Simulation summary

ordered Zr₀.₅Ti₀.₅N (C2/m), -1.5% [001] uniaxial strain by r2SCAN => largest Ti–ligand distance in the first coordination shell 2.233 angstrom, mean lateral strain ε_lat 0.406 %